Computed values

r2SCAN predicts that monoclinic Au3Zn2Al2 (C2/m, #12) has an absorption of a small sphere in water (400 to 700 nm) of 15 μm²/μm³ and an absorption of a small sphere in water (700 to 1350 nm) of 3.6 μm²/μm³.